Simulation summary

KTlTeSe4 (Cm) by r2SCAN + SOC => valence-band spin splitting Δ$_v$ 41 meV, conduction band spin-splitting energy 31 meV